DFT results

- CaYPt2 (space group Fm-3m): DFT (PBEsol) density of states within about 0.2 eV of the Fermi energy 0.418 states/eV per atom, average electron speed at the Fermi level 8.296 10⁵ m/s, ħω_p (directional average) 6.489 eV, ρ0λ averaged over transport directions 10.43 10⁻¹⁶ Ω m²
- AgAu2 (space group C2/m): DFT (PBEsol) density of states within about 0.2 eV of the Fermi energy 0.266 states/eV per atom
- SnSi3 (space group P-6m2), -0.5% uniaxial strain along [0001]: PET-OMat-S (machine-learned potential) κl,avg (300 K) 32.30 W/m·K, κL (⊥ c, 300 K) 38.76 W/m·K, lattice thermal conductivity parallel to c (300 K) 19.38 W/m·K, direction-averaged lattice contribution to the thermal conductivity at 300 K with every element isotopically pure 35.01 W/m·K
- CdGaSbTe (space group R3m): SevenNet-0 (machine-learned potential) C44 10.00 GPa, Poisson's ratio (Voigt–Reuss–Hill average) 0.355, longitudinal wave speed cL in a polycrystal 2.920 km s⁻¹, polycrystalline shear wave velocity 1.385 km s⁻¹, θD^el 144.1 K
- HfNbP (space group P-62m): DFT (PBEsol) computed band gap 0.0 eV
- In2AlPTe3 (space group Cm): DFT-LDA mean atomic volume 30 Å³ per atom
- BaLaCa2Pt (space group P4/mmm): PET-OMat-S (machine-learned potential) bulk modulus K 28 GPa
- TaMnCoAl (space group F-43m), at 3 GPa: r2SCAN meta-GGA frequency of the lowest Γ-point optical mode (negative values denote imaginary frequencies) 219.6 cm^-1, κl,avg (300 K) 28.68 W/m·K, direction-averaged lattice contribution to the thermal conductivity at 300 K with every element isotopically pure 28.68 W/m·K